Calculated properties

At the r2SCAN+U level, CoNiO4 [P2/m] shows a theoretical density of 4.85 g/cm3 and an energy relative to competing phases of 159 meV per atom.

According to r2SCAN, Cd13K2Mg4 [R3m] has a theoretical density of 5.95 g/cm3, an energy relative to competing phases of 25 meV per atom, an E_coh of 1.27 eV atom⁻¹ and a density of states at the Fermi level of 0.39 per eV per atom.

At the r2SCAN level, Ag8Ga5Mg3 [I4/mmm] (spin-unpolarized) shows a theoretical density of 7.82 g/cm3, an E_coh of 2.69 eV atom⁻¹ and a density of states at the Fermi level of 0.23 per eV per atom.

At the r2SCAN level, WCoSi [Cmcm] shows a theoretical density of 12.52 g/cm3, an energy relative to competing phases of -37 meV per atom, an E_coh of 6.14 eV atom⁻¹ and a density of states at the Fermi level of 0.58 per eV per atom.